Formula, Symmetry, Theory, Remark, Result
Ag2 Bi1 In3, "Fmm2, #42", DFT (PBEsol), -, lowest optical phonon at the zone centre (negative if imaginary) 47.16 cm⁻¹
Co4 Nb5 W1, "P4/mmm, #123", PET-OMat-S (machine-learned potential), doubtful: it relaxed to a cell whose proportions differ from the given one's by over 8%, lowest optical phonon at the zone centre (negative if imaginary) 51.64 cm⁻¹
F1 Mg6 N1 Si2, "Fm3̄m, #225", PET-MAD-S 1.6 (machine-learned potential), -, lowest optical phonon at the zone centre (negative if imaginary) -92.97 cm⁻¹
Ru2 W1 Zn1, "P4/mmm, #123", r2SCAN meta-GGA, -, lowest optical phonon at the zone centre (negative if imaginary) 111.5 cm⁻¹
LiRhSi2, P4/nmm, DFT (PBEsol), -, lowest optical phonon at the zone centre (negative if imaginary) 100.0 cm⁻¹
Ag1 Sb1 Sr2, "Fm3̄m, #225", PET-OMat-S (machine-learned potential), -, lowest optical phonon at the zone centre (negative if imaginary) 63.71 cm⁻¹
CsNa2NbO4, I-42m, DFT (PBEsol), -, lowest optical phonon at the zone centre (negative if imaginary) 92.43 cm⁻¹; mean electronic relative permittivity 3.013; long-wavelength refractive index (mean over directions) 1.736; birefringence (extraordinary less ordinary index) 0.015
Ag1 Cu2 Ga1 Te4, "I4̄2m, #121", MACE-MPA-0 (machine-learned potential), -, lowest optical phonon at the zone centre (negative if imaginary) 46.98 cm⁻¹